huntite C₄CaMg₃O₁₂ | r2SCAN | high-frequency dielectric constant 2.64 | ionic contribution to the dielectric constant 5.38 | optical refractive index 1.62 | optical birefringence 0.167 | normal-incidence reflectivity from ε_∞ 0.057 | electronic part of the polarisability (α_el) 17.1 Å³ per formula unit; vs measured: refractive index = 1.615 (huntite, powder, at 589 nm, approximate, orientation unresolved, grains under 2 um, oil immersion)